| compound | system | functional | remark | E_B(Ga 2p) − ⟨E_B(Ga 2p, defect-free film)⟩ [eV] |
|---|---|---|---|---|
| amorphous InGaZnO4 | Ga atom (neighbours O at 1.86, 1.89, 1.92, 1.93 and 2.00 Å; nearest metal In at 2.94 Å), defect-free quenched configuration #7 | LAK ΔSCF on r2SCAN geometries | not checked against measurements; a learned potential made the glass | -0.26 |